- slab of Si(111) whose top-layer atoms are each capped with one H, etch step (*Si)SiHCl2 + H2O(g) → *SiH + SiHCl2(OH)(g) (H2O breaking the last Si-Si back bond), supercell cross-section 1.15 nm²: r²SCAN+rVV10 (remark: not checked against measurements) E_ads of the reactant (negative if bound) -0.22 eV, reaction energy from separated reactants to separated products -0.76 eV, energy change on forming the adsorbed products from the separated reactants -0.96 eV, E_des of the gaseous product 0.19 eV
- Si₀.₅Ge₀.₅(100)-(2×1) with its dimer atoms each bearing one F, etch step F2(g) → F (on a further Ge) + F (on its neighbour Ge and a further Ge), with the surface's Ge-Ge parted (the first reaction of F2 near the Si-Ge back bond of (*Ge)2SiF2; once the site has reacted with 1 F2), at a site where one Ge atom starts bonded to Si at 2.37, Ge at 2.43, Ge at 2.44, Ge at 2.44 Å, 1.22 nm² cell: rev-vdW-DF2//r²SCAN+rVV10 (remark: not checked against measurements; one random arrangement of the alloy) reactant adsorption energy before reaction (negative means binding) -0.14 eV, reaction energy referenced to the separated reactants -4.48 eV